* wurtzite cadmium(II) sulfide (P6₃mc, #186), Ge_S, optimal growth conditions for doping, Ge at 0 eV and S at -1.57 eV on a chemical-potential scale where the pure elements are 0: r2SCAN+rVV10 with HSE06 band edges (remark: not checked against measurements) defect formation energy E^f for a mid-gap Fermi level 2.54 eV
* hafnium dioxide (Pca2₁, #29), Ti_Hf, total magnetic moment 1 μB for q = +1 and 0 μB for q = 0: HISS (remark: the same atoms are lower as another defect; such barriers missed their lab check, and real ones can be far lower) ΔE_b for hole capture, q = 0 (classical, from potential energy curves along the configuration coordinate) 0.03 eV, Marcus barrier height for hole trapping at the defect with charge 0 0.03 eV
* a regular Hf-O bond near the interface of amorphous HfO2 on amorphous InGa3Zn2O8, 3.0 Å into the amorphous HfO2 from interface 1, total charge 0, reaction: Hf-O + H2O → Hf-OH + H-O: r2SCAN + harmonic transition-state theory (remark: one path at one site in one model; a route with other bond changes is lower; may include a change elsewhere in the stack; the reactants have a lower arrangement; only H's modes are counted, with one too many at the saddle; no tunnelling; not checked against measurements) forward-rate isotope ratio, H over D, at T = 125 °C 1.0, forward-rate isotope ratio, H over D, at T = 400 °C 0.9
* β-Ga2O3 (C2/m), Al on Ga's site next to interstitial H, charge +1, on the Ga site with 6 O at 1.94 to 2.08 Å, atom: Ga with 4 O at 1.81 to 1.94 Å, 2.3 Å from the defect: DFT (r2SCAN) ground-state Bader charge of Ga 1.91 e, Ga Bader charge variation ΔQ with respect to the perfect lattice 0.00 e
* Sr-doped polar orthorhombic HfO₂ (Pca2₁) with Sr on 6.25% of cation sites and charge-compensating vacancies on 3.12% of O sites, single-domain (111) epitaxial film at -2% in-plane biaxial strain, single Hf₃₀Sr₂O₆₂ SQS, 1 ∥ long axis, 3 ∥ polarization defined relative to the fluorite phase: r2SCAN+rVV10 e33^clamped-ion 0.53 C/m², e33 (internal-strain contribution) -2.36 C/m², elastic stiffness coefficient C33, clamped-ion contribution 454 GPa
* SiH3 adsorbed on Si-terminated ZrSi2(021) (axes c < a < b): RPBE//rev-vdW-DF2 (remark: the same calculation in rev-vdW-DF2 missed its lab check) E_form using SiH₄ gas and H₂ gas as references -0.65 eV
* (Be, Ti)-codoped w-GaN with Be on 12.5% and Ti on 12.5% of cation sites, cell and ions relaxed to zero stress, single Ga₃₆Be₆Ti₆N₄₈ SQS cell: r2SCAN+rVV10 average Bader charge of Ga 1.66 e, average Bader charge of Ti 2.04 e, average Bader charge of Be 1.73 e, average Bader charge of N -1.71 e
* Ba-doped polar orthorhombic ZrO₂ (Pca2₁) with Ba on 3.12% of cation sites and charge-compensating vacancies on 1.56% of O sites, lattice-matched to the polar phase's (001) plane under +1% biaxial strain, own minimum-energy orientation, cation disorder from a single Zr₃₁BaO₆₃ SQS: r2SCAN+rVV10 effective coordination number (ECN) of Ba 6.9, average bond length of Ba 2.605 Å, effective coordination number (ECN) of Zr 6.6, average bond length of Zr 2.146 Å, effective coordination number (ECN) of O 3.3, average bond length of O 2.146 Å
* α-Al2O3 (R-3c), interstitial N, charge +2, spin 1/2, about C1 symmetry, nucleus: Al with 6 O at 1.84 to 2.03 Å, 2.6 Å from the atom with the most spin: DD-PBE0 on HSE06 geometries (remark: a lower, rearranged state exists) ²⁷Al quadrupolar coupling constant 5.03 MHz, site spin magnetisation (Voronoi-cell integration) 0.005 electrons
* SF6 adsorbed on amorphous SiO2 with 4.1 Si-CH3 per nm², coverage 0.69 per nm², intact: rev-vdW-DF2//r2SCAN+rVV10 (remark: not checked against measurements; one small patch, and a learned potential made the glass) adsorption energy E_ads (negative = exothermic) -0.29 eV
* low-density amorphous structure of InGaZnO₄ at 5.24 grams per cubic centimetre, O atom (bonded to 1 In, 1 Ga and 1 Zn; 3.02 Å from the defect) at interstitial H (charge +1; as a hydroxyl; nearest metals In at 2.6 Å, In at 2.7 Å, Ga at 3.0 Å, Ga at 3.1 Å and Zn at 3.1 Å): DFT (r2SCAN) (remark: not checked against measurements; a learned potential made the glass; without the cell's charged background, about 0.2 eV higher per unit of positive charge; with the core hole its sign may differ) O 1s binding energy shift in the initial-state approximation, relative to the O mean in the pristine film 0.15 eV, initial-state O 1s core-level shift (CLS) from the same atom's binding energy in the pristine structure 0.20 eV
* LuAl₂ (Fd3̄m, #227), random distribution of Al on the Lu sublattice, concentration 18% on the lutetium sublattice, 5.9 per 100 sites overall: DFT (PBEsol) root-mean-square displacement of atoms from their ideal lattice positions 0.07 Å, largest principal strain against the perfect crystal at equal volume (in any cell, uncertain by up to 2 points) 0.4 %
* amorphous In-Ga-Zn oxide (In:Ga:Zn = 5:1:3), metal with a share of the trapped electrons at an O vacancy (charge 0): HSE06 ΔSCF on r2SCAN geometries (remark: not checked against measurements; a learned potential made the glass; some sites may ionize in a larger cell) average Zn 2p chemical shift at 5 zinc sites from the mean zinc binding energy in the defect-free film 0.02 eV, lowest Zn 2p binding energy shift among 5 Zn sites with respect to the Zn average in the defect-free film -0.21 eV, Zn 2p core-level binding energy shift relative to the Zn average in the defect-free film (maximum over 5 sites where the atom is Zn) 0.14 eV, intersite spread in the chemical shift of the Zn 2p photoelectron binding energy (1σ, restricted to the 5 sites where that atom is Zn) 0.14 eV
* gaseous Ti(iPr)(NMe2)3: PBE0-D3(BJ) permanent electric dipole moment 1.36 D, orbital energy of the HOMO -5.88 eV, calculated HOMO–LUMO gap 5.43 eV, zero point energy 885.5 kJ/mol, S° at T = 298 K 610 J/(mol K), ω of the strongest IR band (harmonic) 2972 1/cm
* In-site-doped InP (F-43m) with 3.1×10²⁰ Si atoms per cm³ (1.56% of that sublattice), periodic impurity array (q = 0), undoped r2SCAN+rVV10 latt. params., w/o SOC: TASK on r2SCAN geometries (remark: the same calculation in HSE06 missed its lab check) calculated ΔE_g (undoped host, same electron density, jellium background) -0.012 eV
* Co(0001) (clean surface), O atom (bonded to C, and to 3 Co of the surface; accepting an H bond from O) of intact adsorbed acetylacetone (enol), surface coverage 1.19 nm⁻²: PBEsol ΔSCF on r2SCAN+rVV10 geometries (remark: not checked against measurements) core-level O 1s binding-energy shift (relative to O bonded to C in gaseous Hacac, after adding the adsorbate-free surface's work function) -0.77 eV